With r²SCAN, we obtain for tetragonal MnSn₂ [I4/mcm, tetragonal] a formation energy of 0.01 eV atom⁻¹. When it is measured, the formation enthalpy is -27.4 kJ/mol (tetragonal, 298 K).
Calculations on orthorhombic Fr₃SnBr₅ [Pnma, orthorhombic] with r2SCAN+rVV10 yield a formation energy of -1.60 eV atom⁻¹.
With HSE, we obtain for Li2BaHfGe2O8 [P-3] a formation energy of -2.49 eV atom⁻¹.
With r2SCAN+rVV10, we obtain for trigonal BiTaS₂ [P3̄m1, trigonal] a formation energy of -0.87 eV atom⁻¹.
Calculations on tetragonal Rb₂FeF₄ [I4/mmm, tetragonal] with GGA-PBEsol yield a formation energy of -2.39 eV atom⁻¹.
With r2SCAN+rVV10, we obtain for orthorhombic NiS₃ [Pnnm, orthorhombic] a formation energy of -0.30 eV atom⁻¹.
Calculations on tetragonal MnFe₂Se₄ [I4̄2m, tetragonal] with r²SCAN yield a formation energy of -0.49 eV atom⁻¹.
With r²SCAN, we obtain for cubic LiLuPtAl [F4̄3m, cubic] a formation energy of -0.88 eV atom⁻¹.
With r²SCAN, we obtain for orthorhombic Ni₂CuGaGe [Pnma, orthorhombic] (spin polarization neglected) a formation energy of -0.20 eV atom⁻¹.
Calculations on hexagonal ZrPt [P6₃/mmc, hexagonal] with GGA-PBE yield a formation energy of -0.88 eV atom⁻¹. Experiment gives ZrPt (Cmcm) a formation enthalpy of -0.99 eV/atom.
With GGA-PBE, we obtain for hexagonal perovskite BaNiO₃ a formation energy of -1.69 eV atom⁻¹.
Calculations on monoclinic NaSc₂InSe₄ [C2/m, monoclinic] with HSEsol yield a formation energy of -1.57 eV atom⁻¹.
Calculations on monoclinic NaClO₂ [C2/c, monoclinic] with GGA-PBE yield a formation energy of -0.64 eV atom⁻¹. Experiment gives it a formation enthalpy of -73.85 kcal/mol (298 K).
With r²SCAN, we obtain for tetragonal Cu₃SnS₄ a formation energy of -0.44 eV atom⁻¹.
With GGA-PBE, we obtain for orthorhombic Zr₃Si₂B₄ [Immm, orthorhombic] a formation energy of -0.71 eV atom⁻¹.
With r²SCAN, we obtain for monoclinic Th₄Ni₃Ir [Pm, monoclinic] (spin polarization neglected) a formation energy of -0.56 eV atom⁻¹.
With r²SCAN, we obtain for rhombohedral CsTaF₆ [R3̄, rhombohedral] a formation energy of -3.55 eV atom⁻¹.
Calculations on half-Heusler LaPtBi with GGA-PBE yield a formation energy of -1.04 eV atom⁻¹.
Calculations on tetragonal CuHfNS [P4/nmm, tetragonal] with r²SCAN yield a formation energy of -1.14 eV atom⁻¹.
With GGA-PBE, we obtain for tetragonal PtIn₄ [I4₁/amd, tetragonal] a formation energy of -0.24 eV atom⁻¹.
With GGA-PBE, we obtain for MgAgAs-type LuAuSn a formation energy of -0.79 eV atom⁻¹.
With r²SCAN, we obtain for cubic RaBaPo₂ [Fd3̄m, cubic] a formation energy of -1.83 eV atom⁻¹.
With r2SCAN+rVV10, we obtain for orthorhombic TlCl [Immm, orthorhombic] a formation energy of -1.20 eV atom⁻¹. When TlCl (Pm-3m) is measured, the formation enthalpy is -204.9 kJ/mol, or -1.062 eV/atom (298 K).
Calculations on double perovskite Sr₂CoFeO₆ [Fm3̄m, cubic] with r2SCAN+U yield a formation energy of -2.05 eV atom⁻¹.